DFT results

- LuMn₂₆Co₂₇ (space group R3m): r2SCAN formation energy from the elements -0.09 eV atom⁻¹
- PdTlSi (space group P2₁3): r2SCAN formation energy from the elements -0.06 eV atom⁻¹
- W₅TcAs₁₂ (space group P1̄): r2SCAN formation energy from the elements -0.08 eV atom⁻¹
- RhSnCl₅ (space group P2₁/c): HSEsol formation energy from the elements -0.98 eV atom⁻¹
- SrCdB8O14 (space group Pmn21): r2SCAN formation energy from the elements -2.60 eV atom⁻¹
- HgCdBe₃Se₅ (space group P2₁): r2SCAN+rVV10 formation energy from the elements -0.73 eV atom⁻¹
- stannite-type CuZn₂InSe₄: HSE06 formation energy from the elements -0.73 eV atom⁻¹
- Ta₅AlC₆ (space group C2/m): r2SCAN formation energy from the elements -0.56 eV atom⁻¹
- K6Bi2O (space group C2/m): r2SCAN+rVV10 formation energy from the elements -0.75 eV atom⁻¹
- Mn₃Pd (space group Pmmm): r2SCAN formation energy from the elements -0.27 eV atom⁻¹
- ZnSi2N2 (space group Pbca): r2SCANh formation energy from the elements -0.58 eV atom⁻¹
- TaNi₄Pb (space group F4̄3m): r2SCAN formation energy from the elements 0.04 eV atom⁻¹
- Y₃PuGe₃ (space group C2): r2SCAN formation energy from the elements -0.91 eV atom⁻¹
- Sr₇Mg₅Cd₁₂As₁₆ (space group Cm): r2SCAN formation energy from the elements -0.82 eV atom⁻¹
- WSeS (space group Pnma): r2SCAN formation energy from the elements -0.76 eV atom⁻¹
- Ag₂TiSbSe₄ (space group Imma): r2SCAN+rVV10 formation energy from the elements -0.50 eV atom⁻¹